| crystal | symmetry | functional | bulk modulus K [GPa] |
|---|---|---|---|
| Cd5S3SeTe | Imm2 | DFT-HSE06 | 53 |
| Al2B2PAs3 | Cm | DFT-PBEsol | 98 |
| Ag3ScLa2 | P4/mmm | HSEsol | 62 |
| Sn2NbZrSb2 | P4mm | PET-OMat-S (machine-learned potential) | 94 |